Simulation summary

According to HSE06, Y2Mn3Te3O18 (space group R32) has a theoretical E_gap with SO coupling of 4.08 eV.